| Crystal | Space group | System | Theory | Result |
|---|---|---|---|---|
| InGaAsSb | P3m1 | - | r2SCAN | lattice constant a 4.314 Å; lattice constant c 7.117 Å; density 5.519 g/cm³; mean distance to the nearest neighbour 2.559 Å; mean distance from Ga to its 4 nearest neighbours 2.606 Å |
| hexagonal Cu3Sn | P63/mmc | Pt_{Cu} center, 5.56% Pt doping | r2SCAN | lattice constant a 5.530 Å; lattice constant c 4.294 Å; mean distance from the doped site to its 12 nearest neighbours 2.743 Å; change in volume per atom 1.158 % |